We ran PET-OMat-S (machine-learned potential) on Cd5ZnS4Se2 (space group #8) and found that its formation energy per atom is -0.7 eV per atom.

When ordered CdS0.25Se0.5Te0.25 (space group #38) is calculated with PET-OMAD-S (machine-learned potential), the mean atomic volume is 29 Å^3/atom.

We ran DFT (PBEsol) on Na2MgZrSe4 (space group P2/m) (+1% biaxial strain in the (010) plane) and found that its E_strained − E_unstrained is 1.221 meV per atom and its mean in-plane stress σ∥ (positive = tensile) is 0.849 GPa.

We ran DFT (r2SCAN) on Ba4SbI5 (space group C2/m) and found that its a-axis length is 21.86 angstrom, its cell length b is 5.101 angstrom, its c is 9.796 angstrom, its calculated density is 4.182 g/cm³, its mean nearest-neighbour distance is 3.486 angstrom and its cell angle beta (conventional cell) is 108.4 deg.

When Zr2MoAg (space group #123) is calculated with RPA@r2SCAN, the formation energy per atom is -0.1 eV per atom.

We ran PBEsol+DMFT on ZrNi2Ag3 (space group #191) and found that its largest long-lived d-shell local moment in the paramagnetic state is 0.090 Bohr magnetons, its maximum equal-time d-shell moment is 1.010 Bohr magnetons and its quasiparticle mass enhancement is 1.259.

When ZrV2TaN4 (space group #10) is calculated with hybrid DFT (HSE06), the magnetic moment per atom is 0.4 μB per atom.

When Ba10CaLa (space group #139) is calculated with DFT (r2SCAN), the mean atomic volume is 60 Å^3/atom.